Calculations on La2MnGaO6 (space group R-3, rhombohedral) with DFT-PBEsol yield a ΔEf of -2.7 eV/atom. With rMS-RPBEl, we obtain for the (010) surface plane of Hf2NbVN4 (space group Cm, monoclinic) (slab thickness = 7.8 Å) (remark: doubtful: it includes the strain energy of another functional's geometry) a surface energy of 2.5 J/m^2. With r2SCAN+D3(BJ), we obtain for a nanosheet of SbTeCl (space group P3m1, trigonal) (1 layer thick) a directionally averaged hole effective mass (harmonic mean) of 0.961 m_e. With PET-OMat-S (machine-learned potential), we obtain for Ni4Cu (space group C2/m, monoclinic) a Hill shear modulus of 82.64 GPa, an E_VRH of 217.1 GPa, a Voigt-Reuss-Hill Poisson ratio ν_VRH of 0.314, an aggregate compressional wave velocity VP of 5.794 km/s, a polycrystalline transverse sound velocity of 3.020 km/s and a θD from elastic constants of 453.2 K.